Computed values

rhombohedral Bi2Te3 [R-3m], sheet, 1 layer by r²SCAN+D3(BJ) -> electron affinity 4.31 eV [expt.: Bi2Te3 (R-3m): electron affinity = 5.2 eV]
MgGeN2 [P3m1], (11-20)-oriented surface, 9.6 Å film by revPBE+D3(BJ) -> electron affinity 3.53 eV
beta-ZrNCl, sheet, 1 layer by r²SCAN+rVV10 -> electron affinity 4.74 eV
ordered Hf0.5Zr0.5O2 [Pc], (0 1 0)-oriented surface, 5.0 Å film by PBE+rVV10L -> electron affinity 3.80 eV
CdSiNSb [P3m1], (11-20)-oriented surface, 9.8 Å film by r²SCAN -> electron affinity 3.92 eV
CsRbAu2Se2 [Amm2], (010) surface, 10.8 Å film by GGA-PBE -> electron affinity 2.50 eV
Ga4TeSe2S [P2/m], sheet, 1 layer by PBE0@PBE (remark: doubtful) -> electron affinity 3.48 eV
baddeleyite (ZrO2), (0 1 0)-oriented surface, 10.4 Å film by GGA-PBEsol -> electron affinity 1.51 eV [expt.: ZrO2 (phase not stated): electron affinity = 2.5 eV]